First-principles data

InTe4Zr2 (No. 10) / r²SCAN / mass per unit volume: 5.62 g/cm3 / energy relative to the most stable decomposition products: 35 meV per atom / atomization energy per atom: 4.15 eV per atom / N(EF): 0.40 per eV per atom
LaNi2P2 (No. 139) / r²SCAN / mass per unit volume: 6.84 g/cm3 / energy relative to the most stable decomposition products: 21 meV per atom / atomization energy per atom: 5.05 eV per atom / N(EF): 0.39 per eV per atom
As4Pr5Te (No. 71) / r²SCAN / mass per unit volume: 6.44 g/cm3 / energy relative to the most stable decomposition products: 11 meV per atom / N(EF): 0.20 per eV per atom
Tl2Te3 (C2/c) / r²SCAN+rVV10 / mass per unit volume: 7.88 g/cm3 / energy relative to the most stable decomposition products: -3 meV per atom / atomization energy per atom: 2.67 eV per atom [experimental value: Tl2Te3 (monoclinic, Cc): density 7.988 g/cm³ (X-ray density, X-ray diffraction)]
tetradymite (Bi14S8Te13) / r²SCAN+rVV10 / mass per unit volume: 7.23 g/cm3 / energy relative to the most stable decomposition products: 17 meV per atom / atomization energy per atom: 2.98 eV per atom
AlCa2P3Pt7 (No. 119) / r²SCAN / mass per unit volume: 11.99 g/cm3 / energy relative to the most stable decomposition products: -18 meV per atom / atomization energy per atom: 5.45 eV per atom / N(EF): 0.30 per eV per atom
NdRbTe4 (No. 125) / r²SCAN+rVV10 / mass per unit volume: 5.65 g/cm3 / energy relative to the most stable decomposition products: -1 meV per atom
stannous metaphosphate (SnP2O6) (No. 61) / r²SCAN+rVV10 / mass per unit volume: 3.41 g/cm3 / energy relative to the most stable decomposition products: 23 meV per atom / atomization energy per atom: 5.22 eV per atom [experimental value: SnP2O6 (amorphous): density 3.38 g/cm³ (296 K)]
InVO4 (I41/amd) / r²SCAN / mass per unit volume: 5.20 g/cm3 / energy relative to the most stable decomposition products: 61 meV per atom / atomization energy per atom: 5.29 eV per atom [experimental value: InVO4 (phase not stated): density 4.61 g/cm³ (crystalline phase)]
CoHfSn (No. 216), NSP calculation / r²SCAN / mass per unit volume: 10.50 g/cm3 / atomization energy per atom: 5.11 eV per atom / N(EF): 1.804 per eV per atom
Ti5VC4 (C2/m) / r²SCAN / mass per unit volume: 4.80 g/cm3 / energy relative to the most stable decomposition products: 108 meV per atom / atomization energy per atom: 6.61 eV per atom / N(EF): 0.66 per eV per atom
Al3Ge3Pu2 (No. 47) / r²SCAN+rVV10 / mass per unit volume: 8.74 g/cm3 / energy relative to the most stable decomposition products: 19 meV per atom / atomization energy per atom: 4.29 eV per atom / N(EF): 0.84 per eV per atom
Pb27Sn8ReTe36 (Amm2) / r²SCAN+rVV10 / mass per unit volume: 7.81 g/cm3 / energy relative to the most stable decomposition products: 58 meV per atom / atomization energy per atom: 3.29 eV per atom / N(EF): 0.07 per eV per atom
Ni5GeSe2 (I4/mmm) / r²SCAN / mass per unit volume: 7.32 g/cm3 / energy relative to the most stable decomposition products: -31 meV per atom / atomization energy per atom: 4.35 eV per atom / N(EF): 0.44 per eV per atom
Ag2HfSSe2 (No. 36) / r²SCAN+rVV10 / mass per unit volume: 6.55 g/cm3 / energy relative to the most stable decomposition products: 168 meV per atom / atomization energy per atom: 4.32 eV per atom
Lu2O7Zr2 (No. 12) / r²SCAN / mass per unit volume: 6.17 g/cm3 / energy relative to the most stable decomposition products: 133 meV per atom / atomization energy per atom: 7.31 eV per atom